Simulation summary

When the ligand transfer F* + AlCl(CH3)2 → Cl* + AlF(CH3)2, which hands Cl to a top La atom (originally bonded to 9 F; already with 1 Cl in place of as many F) on LaF3(0001) surface (1.33 nm² supercell) is calculated with r²SCAN+rVV10 (remark: other bonds change too; the saddle covers only part of the step; the saddle may be that of another motion), the chlorine-lanthanum distance in the transition-state geometry, for the bond that forms is 4.37 Å, the aluminum-fluorine distance in the transition-state geometry, for the bond that forms is 1.77 Å, the Al-Cl separation at the saddle point (bond broken in the reaction) is 2.27 Å, the F-La distance at the transition state, a bond that the reaction breaks, shorter of two is 3.20 Å, the r‡(F-La), longer of two cleaved bonds is 4.23 Å and the lower-bound estimate of the imaginary harmonic frequency at the transition state is 44 cm-1.

We ran r²SCAN+rVV10 on the ligand transfer O* + SOCl2 → O-SOCl* + Cl*, which hands Cl to a top La atom (originally bonded to 6 O) on clean (0001)-oriented surface of La2O3 in the hexagonal phase (1.20 nm² supercell) and found that its chlorine-lanthanum distance in the transition-state geometry, for the bond that forms is 3.64 Å, its sulfur-oxygen distance in the transition-state geometry, for the bond that forms is 1.79 Å, its S-Cl separation at the saddle point (bond broken in the reaction) is 2.31 Å and its lower-bound estimate of the imaginary harmonic frequency at the transition state is 17 cm-1.